Calculated properties

Compound; Space group; Case; Theory; Remark; Result; experiment
L12 Pt3Ag; Pm-3m, cubic; +0.8% axial strain in the [001] direction; WC; -; mean Fermi velocity 4.207 10⁵ m/s; -
Zr4Hf4SiGe3; I4mm, tetragonal; -; DFT (PBEsol); without LO-TO splitting; highest zone-center phonon frequency 327 cm⁻¹; -
D022 Pd3In; -; +1.5% axial strain in the [110] direction; r2SCAN meta-GGA; without LO-TO splitting; highest zone-center phonon frequency 198 cm⁻¹; -
Sr4Al6O12Te sodalite; -; -; PBEsol+D3(BJ); doubtful: it includes the strain energy of another functional's geometry; formation energy -3.03 eV per atom; -
GeAsSe; C2/m, monoclinic; -; r2SCAN+D3(BJ); -; "lattice constant a 11.51 Å; lattice constant b 3.838 Å; lattice constant c 6.771 Å; density 5.041 g/cm³; mean distance to the nearest neighbour 2.408 Å; mean distance from As to its 3 nearest neighbours 2.475 Å"; GeAsSe (Pnna): density 5.03 g/cm³ (X-ray density, X-ray diffraction)
ScCuSi; P63/mmc, hexagonal; under biaxial strain of +1.6% in the (0001) plane; PET-MAD-S 1.6 (machine-learned potential); -; "energy relative to the unstrained cell 5.312 meV/atom; mean in-plane stress, positive in tension 3.342 GPa"; -
Sn2Te; P63/mmc; on the lattice of Pt2Te; DFT (PBEsol); -; calculated band gap 0.00 eV; -
CaBiAsO6; P312, trigonal; under biaxial strain of -1% in the (11-20) plane; HSE06 hybrid DFT; -; calculated band gap 3.29 eV; -
TiCoPtAl; F222, orthorhombic; -; HISS; doubtful: the average over energy may be far from the value at the Fermi level itself, and can even change the other way; density of states within about 0.4 eV of the Fermi level 0.095 states/eV per atom; -
Ba4SnGeSeS7; P1, triclinic; -; MACE-MPA-0+D3(BJ) (machine-learned potential); -; "transverse speed of sound in a polycrystal 1.770 km/s; elastic Debye temperature 192.9 K"; -
Sn2GeSi; Pmm2, orthorhombic; -; r2SCAN meta-GGA; -; "lattice constant a 4.242 Å; lattice constant b 4.298 Å; lattice constant c 6.116 Å; density 5.035 g/cm³; mean distance to the nearest neighbour 2.559 Å; shortest distance from Sn to its first shell of neighbours 2.609 Å"; -
Zr6Cr3Ir2Pd; Cmmm, orthorhombic; -; PBEsol+DMFT; -; "largest lasting moment of a d shell in the paramagnet 1.374 μB; largest instantaneous moment of a d shell 2.417 μB; mass enhancement of the quasiparticles 1.818"; -
Zr6NiGa2; P-62m, hexagonal; at 2 GPa; HSE06 hybrid DFT; without LO-TO splitting; highest zone-center phonon frequency 228 cm⁻¹; -
HfCdGa2; P4/mmm, tetragonal; -; optB88-vdW; -; lowest optical phonon at the zone centre (negative if imaginary) 98.28 cm⁻¹; -
Sb2OSeS; P1, triclinic; -; HSE06 hybrid DFT; without LO-TO splitting; highest zone-center phonon frequency 600 cm⁻¹; -
Sn4STe3; R-3m, rhombohedral; in the unit cell of Pb4STe3; HISS+SOC; -; calculated smallest direct gap 0.299 eV; -
Hg2Zn3Se4Te; R3m, rhombohedral; -; Stillinger-Weber (force field); -; volume 25.9 Å³ per atom; -
Ag2Au3Zn; P4/mmm; -; HSE06 hybrid DFT; -; lowest optical phonon at the zone centre (negative if imaginary) 43.02 cm⁻¹; -
Rh5Ge3; Cmmm, orthorhombic; in the unit cell of Rh5Sn3; optB88-vdW; -; density of states within about 0.2 eV of the Fermi level 0.530 states/eV per atom; -
Hf3Si4C7; R3m, rhombohedral; in the unit cell of Ti3Si4C7; r2SCAN+rVV10+SOC; -; calculated band gap 0.87 eV; -
Zn2SnPbSb4; I-4, tetragonal; at 3 GPa; HSE06 hybrid DFT; doubtful; calculated band gap 0.22 eV; -
Hf5BN4; I4/m, tetragonal; at 1.5 GPa; r2SCAN+rVV10+SOC; -; volume 11.9 Å³ per atom; -
Pt3Pd; I4/mmm, tetragonal; -; HSE06 hybrid DFT; -; formation energy -0.02 eV per atom; -
BaNiO2; Cmcm; -; TPSSh; -; calculated band gap 1.79 eV; -
GeSi2; I41/amd, tetragonal; +2% axial strain along [100] at fixed cross-section; TASK; -; calculated smallest direct gap 0.767 eV; -
In4Ga2AlAsSb6; Cm, monoclinic; -; PET-MAD-S 1.6 (machine-learned potential); -; volume 31.3 Å³ per atom; -
MgHg4STe4; Imm2, orthorhombic; -3% axial strain in the [001] direction; DFT (PBEsol); without LO-TO splitting; highest zone-center phonon frequency 319 cm⁻¹; -
Pb2SSe; P-4m2, tetragonal; -; HSE12; doubtful; mean electron effective mass 0.47 electron masses; -
CdZn7O8; P3m1, trigonal; -; r2SCAN meta-GGA; -; calculated smallest direct gap 0.594 eV; -
Ag2ZnTiS4; I-4, tetragonal; -; HSE06 hybrid DFT; -; "calculated smallest direct gap 2.577 eV; hole mass (harmonic mean over directions) 1.047 m_e"; -
LuScB2O6; R-3, rhombohedral; +1% axial strain along [0001] at fixed cross-section; HSE06+BSE; doubtful; "binding energy of the lowest direct exciton 1.002 eV; energy of the lowest bright exciton 5.542 eV; refractive index at 589 nm with excitons 1.913"; -
Cu2IrZn; P4/mmm, tetragonal; -; HSE06 hybrid DFT; -; "density of states within about 0.2 eV of the Fermi level 0.380 states/eV per atom; mean Fermi velocity 5.964 10⁵ m/s"; -